{"compound": "tetragonal Rb2PtCl4", "space_group": "P4/mmm", "system": "at the lattice parameters of Cs2PtCl4", "method": "r2SCAN", "theoretical smallest direct gap [eV]": 2.332}
{"compound": "monoclinic Zn2NbAsO7", "space_group": "C2/m", "method": "HSE06", "theoretical smallest direct gap [eV]": 4.948}